Calculated properties

Crystal & Case & Theory & Result \\
\hline
first transition state in the aqueous oxidation of the Si-Si bond of SiF3-SiH2OH (a cluster model of silicon) by H2O2 & 3 further explicit waters, etchant at 1 mol/L, multistep oxidation; at this point: Si-O forms & ωB97M-V/SMD//B3LYP-D4 & Wiberg bond index of the Si–Si bond to the leaving group 0.87; intrinsic atomic orbital (IAO) charge on the Si center 1.60 e; IAO charge on the leaving Si 0.80 e; Wiberg bond index of the forming Si–O bond 0.24 \\
first transition state in the aqueous oxidation of the Si-Si bond of SiH(OH)-Si on an edge of a ten-atom cage cut from silicon and capped with H, as on a (100) face (a cluster model of silicon) by peracetic acid with HF & 3 further explicit waters, etchant at 1 mol/L, its parts already together, multistep oxidation; at this point: Si-O forms and H transfer & ωB97M-V/SMD//B3LYP-D4 & Wiberg bond index of the Si–Si bond to the leaving group 0.91; intrinsic atomic orbital (IAO) charge on the Si center 0.77 e; IAO charge on the leaving Si -0.01 e; Wiberg bond index of the forming Si–O bond 0.27 \\
first transition structure for aqueous F⁻ scission of the Si-Si bond of the silicon cluster model SiH(SiH3)2-SiH3 & 2 further explicit waters, etchant at 1 mol/L, associative path; at this point: Si-F forms & ωB97M-V/SMD//B3LYP-D4 & Wiberg bond index of the Si–Si bond to the leaving group 0.88; intrinsic atomic orbital (IAO) charge on the Si center 0.24 e; IAO charge on the leaving Si 0.24 e; Wiberg bond index of the forming Si–F bond 0.17 \\
the first transition state in the aqueous oxidation of the Si-Si bond of SiH2-Si on an edge of a ten-atom cage cut from silicon and capped with H, as on a (100) face (a cluster model of silicon) by peracetic acid with HF & 3 further explicit waters, etchant at 1 mol/L, its parts already together, multistep oxidation; at this point: Si-O forms & ωB97M-V/SMD//B3LYP-D4 & Wiberg bond index of the Si–Si bond to the leaving group 0.97; intrinsic atomic orbital (IAO) charge on the Si center 0.36 e; IAO charge on the leaving Si 0.03 e; Wiberg bond index of the forming Si–O bond 0.13 \\